Calculated properties

Ti$_3$InC (space group Cmmm, no. 65) by r2SCAN+D3(BJ) => electronic DOS in a window of about ±0.2 eV centered on the Fermi energy 0.531 states/eV per atom
Cu$_2$HgPbSe$_4$ (space group I$\bar{4}$2m, no. 121) by LDA => electronic DOS in a window of about ±0.2 eV centered on the Fermi energy 0.213 states/eV per atom